First-principles data

## orthorhombic BiHf2KO6 in Amm2, no. 38, (100) plane strained biaxially by -0.75%
DFT (PBEsol) results
distance from hafnium to the furthest atom in its first coordination sphere: 2.127 Å
(100) out-of-plane strain: 0.451 %

## orthorhombic HfO2 in Pca2_1, no. 29, uniaxially strained by +1% along [100]
DFT (PBEsol) results
distance from hafnium to the furthest atom in its first coordination sphere: 2.231 Å
mean transverse strain ε_trans: -0.257 %

## orthorhombic HfNb3O8 in Pmmm, no. 47
r2SCAN meta-GGA results
distance from hafnium to the furthest atom in its first coordination sphere: 2.067 Å

## monoclinic HfSe4V in P2/m, no. 10, (100) plane strained biaxially by +0.75%
PBE+D3(BJ) results
distance from hafnium to the furthest atom in its first coordination sphere: 2.641 Å
(100) out-of-plane strain: -0.438 %

## monoclinic HfS2Se2Sn in P2/m, no. 10, (100) plane strained biaxially by -0.5%
PBE+D3(BJ) results
distance from hafnium to the furthest atom in its first coordination sphere: 2.717 Å
(100) out-of-plane strain: 0.455 %

## monoclinic ordered Hf0.4Ti0.6N in C2/m, no. 12, uniaxially strained by +1.5% along [001]
r2SCAN meta-GGA results
distance from hafnium to the furthest atom in its first coordination sphere: 2.269 Å
mean transverse strain ε_trans: -0.382 %

## Hf2ZrTiO8 in Cmm2, -1% uniaxial strain along [100]
DFT (PBE) results
distance from hafnium to the furthest atom in its first coordination sphere: 2.112 Å
mean transverse strain ε_trans: 0.155 %

## orthorhombic Hf2IrNbO8 in Cmm2, no. 35, uniaxially strained by -2.4% along [100]
DFT-LDA results
distance from hafnium to the furthest atom in its first coordination sphere: 2.100 Å
mean transverse strain ε_trans: 0.411 %

## monoclinic HfPtS4 in P2/m, no. 10, (100) plane strained biaxially by +0.75%
r2SCAN+D3(BJ) results
distance from hafnium to the furthest atom in its first coordination sphere: 2.537 Å
(100) out-of-plane strain: -0.649 %

## monoclinic ordered Hf3Ta0.5Nb0.5C4 in C2/m, no. 12, (001) plane strained biaxially by -1.5%
r2SCAN meta-GGA results
distance from hafnium to the furthest atom in its first coordination sphere: 2.310 Å
(001) out-of-plane strain: 0.778 %

## Ti2HfCN2 in Imm2, -1% uniaxial strain along [100]
DFT (PBEsol) results
distance from hafnium to the furthest atom in its first coordination sphere: 2.215 Å
mean transverse strain ε_trans: 0.221 %

## orthorhombic HfO4Sn in Cmmm, no. 65, uniaxially strained by +1% along [001]
DFT (PBE) results
distance from hafnium to the furthest atom in its first coordination sphere: 2.099 Å
mean transverse strain ε_trans: -0.326 %

## monoclinic HfLi2MoO6 in C2, no. 5, (010) plane strained biaxially by -0.8%
DFT (PBE) results
distance from hafnium to the furthest atom in its first coordination sphere: 2.122 Å
(010) out-of-plane strain: 0.296 %

## FeB-type HfSi in Pnma, no. 62, uniaxially strained by +1% along [100]
DFT (PBE) results
distance from hafnium to the furthest atom in its first coordination sphere: 2.911 Å
mean transverse strain ε_trans: -0.289 %

## monoclinic Hf3N6TiZr2 in C2/m, no. 12, uniaxially strained by +1.2% along [001]
r2SCAN meta-GGA results
distance from hafnium to the furthest atom in its first coordination sphere: 2.308 Å
mean transverse strain ε_trans: -0.316 %

## orthorhombic ordered Hf0.25Zr0.75O2 in Pmm2, no. 25
DFT (PBEsol) results
distance from hafnium to the furthest atom in its first coordination sphere: 2.062 Å

## monoclinic ordered Hf0.25Ti0.75O2 in Pm, no. 6, (001) plane strained biaxially by -1%
DFT (PBEsol) results
distance from hafnium to the furthest atom in its first coordination sphere: 2.114 Å
(001) out-of-plane strain: 1.243 %

## orthorhombic ordered Hf0.25Zr0.25Ti0.5Si in Pmmm, no. 47, P = 3 GPa
r2SCAN meta-GGA results
distance from hafnium to the furthest atom in its first coordination sphere: 2.900 Å
volumetric strain: -2.398 %

## monoclinic Hf2N5Ti2V in C2/m, no. 12, (001) plane strained biaxially by -1%
r2SCAN meta-GGA results
distance from hafnium to the furthest atom in its first coordination sphere: 2.290 Å
(001) out-of-plane strain: 0.706 %

## monoclinic Hf4PtSi3 in Pm, no. 6, (001) plane strained biaxially by +1.5%
DFT (PBE) results
distance from hafnium to the furthest atom in its first coordination sphere: 2.970 Å
(001) out-of-plane strain: -1.489 %

## orthorhombic ordered Hf0.2Zr0.4Ti0.4N in Immm, no. 71
DFT (PBEsol) results
distance from hafnium to the furthest atom in its first coordination sphere: 2.213 Å

## monoclinic HfO6SiSn in P2, no. 3, (001) plane strained biaxially by -1%
DFT (PBE) results
distance from hafnium to the furthest atom in its first coordination sphere: 1.940 Å
(001) out-of-plane strain: 1.158 %

## orthorhombic Ge6HfTa2 in C222, no. 21
r2SCAN meta-GGA results
distance from hafnium to the furthest atom in its first coordination sphere: 2.937 Å

## Hf2SnGeO8 in Immm, +2.4% uniaxial strain along [100]
DFT (PBEsol) results
distance from hafnium to the furthest atom in its first coordination sphere: 2.082 Å
mean transverse strain ε_trans: -0.783 %

## Hf2TiSnO8 in Immm, -0.75% uniaxial strain along [010]
DFT (PBEsol) results
distance from hafnium to the furthest atom in its first coordination sphere: 2.081 Å
mean transverse strain ε_trans: 0.128 %

## orthorhombic C4HfNbTa2 in Cmmm, no. 65, uniaxially strained by -3% along [100]
DFT (PBE) results
distance from hafnium to the furthest atom in its first coordination sphere: 2.284 Å
mean transverse strain ε_trans: 0.712 %

## monoclinic ordered Hf0.5Zr0.5S2 in P2/m, no. 10, (100) plane strained biaxially by -1%
PBE+D3(BJ) results
distance from hafnium to the furthest atom in its first coordination sphere: 2.534 Å
(100) out-of-plane strain: 0.372 %

## HfZrTi2N2 in P21, -1.2% biaxial strain in the (010) plane
DFT (PBE) results
distance from hafnium to the furthest atom in its first coordination sphere: 2.227 Å
(010) out-of-plane strain: 1.594 %

## Hf2Ti3NbN6 in C2/m, -1% biaxial strain in the (001) plane
r2SCAN meta-GGA results
distance from hafnium to the furthest atom in its first coordination sphere: 2.254 Å
(001) out-of-plane strain: 0.576 %

## HfPtSi in Pnma
DFT (PBEsol) results
distance from hafnium to the furthest atom in its first coordination sphere: 3.440 Å

## monoclinic Ge2HfNbSi2 in C2, no. 5, uniaxially strained by +1% along [010]
DFT (PBE) results
distance from hafnium to the furthest atom in its first coordination sphere: 3.371 Å
mean transverse strain ε_trans: -0.109 %

## orthorhombic ordered Hf0.25Ti0.75Si in Pmmm, no. 47, (010) plane strained biaxially by +1%
DFT (PBEsol) results
distance from hafnium to the furthest atom in its first coordination sphere: 2.877 Å
(010) out-of-plane strain: -1.491 %